DFT results

| compound | system | method | remark | shift of the electron barrier (positive if the effective work function rises) [eV] |
|---|---|---|---|---|
| Al-for-Ti substitution in a monoclinic HfO2(001) stack with Ti3AlC(001) electrodes on both sides | in the electrode's outer plane at interface 1, at a site bonded to 4 Al + 1 C + 1 O, 7.5×10¹³ per cm² | DFT-r2SCAN | one site in one model; only its sign was checked against measurements | 0.13 |
| a Ti vacancy in a stack of orthorhombic Hf0.5Zr0.5O2 between TiN(111) electrodes | in the electrode's outer plane at interface 1, at a site bonded to 3 N + 1 O + 1 Zr, 6.3×10¹³ per cm² | DFT-r2SCAN | one site in one model; the defect moves or rebonds away from this site; includes another atom's leaving its site; includes a wider rearrangement of the stack; another form of the defect shifts it differently; the oxide holds a little charge at the Fermi level; only its sign was checked against measurements | 0.26 |